DFT results

According to r2SCAN, the Sc3MgIn(010) surface (space group Cmcm) has a surface energy σ of 1.15 J/m2.
At the r2SCAN level, the Mn3Sn(100) surface (space group Fm-3m) shows a surface energy σ of 1.11 J/m2.